compound & method & remark & result \\
\hline
single Bi adatom on monolayer MoTe2 & rev-vdW-DF2 & the same calculation in r2SCAN+rVV10 missed its lab check on barriers; a closer site of lower spin may have been missed & hopping diffusion barrier E_hop along the lowest-barrier direction 0.068 eV \\
Y_1 on Au(100) & GGA-PBEsol & the same calculation in r2SCAN+rVV10 missed its lab check on barriers; the adatom is metastable, as it's lower once it enters or rearranges the surface & hopping diffusion barrier E_hop along the lowest-barrier direction 0.798 eV; activation barrier for atomic exchange between the adatom and the surface layer 0.164 eV \\
single Sn adatom on monolayer WS2 & rev-vdW-DF2 & the same calculation in r2SCAN+rVV10 missed its lab check on barriers & hopping diffusion barrier E_hop along the lowest-barrier direction 0.282 eV \\
a single Sn adatom on Pt(100) & RPBE & the same calculation in r2SCAN+rVV10 missed its lab check on barriers & hopping diffusion barrier E_hop along the lowest-barrier direction 0.721 eV; activation barrier for atomic exchange between the adatom and the surface layer 0.616 eV \\
a single Al adatom on Rh(100) & RPBE & the same calculation in r2SCAN+rVV10 missed its lab check on barriers & hopping diffusion barrier E_hop along the lowest-barrier direction 0.925 eV; activation barrier for atomic exchange between the adatom and the surface layer 1.105 eV \\
isolated Ru adatom on Ta(110) with 25% Pb in the top layer & RPBE & not checked against measurements; probably depends on the cell's size; the added element's arrangement is assumed & hopping diffusion barrier E_hop along the lowest-barrier direction 1.469 eV \\
single Al adatom on 3% biaxially tensile-strained Ru(0001) & RPBE & not checked against measurements & hopping diffusion barrier E_hop along the lowest-barrier direction 0.212 eV \\
Os_1 on Hf(0001) & GGA-PBEsol & the same calculation in r2SCAN+rVV10 missed its lab check on barriers & hopping diffusion barrier E_hop along the lowest-barrier direction 0.384 eV \\